Computed values

Crystal & Method & Highest Γ-point phonon frequency without LO–TO splitting [cm-1] \\
\hline
MAX-phase Ti$_2$GaC & r2SCAN & 647 \\